DFT results

* tetragonal Ti<sub>2</sub>Pb<sub>3</sub>SiO<sub>9</sub> [P4/mmm, #123], under 10 GPa: DFT-PBEsol relative volume variation -4.540 %